First-principles data

A neutral Mg self-interstitial in ZrMgNa2Se4 in P2/m (32 atoms per supercell) was studied in DFT (r2SCAN), where its M_tot per cell equals 0.001 μ_B and its maximum site-projected spin moment equals 0.000 μ_B.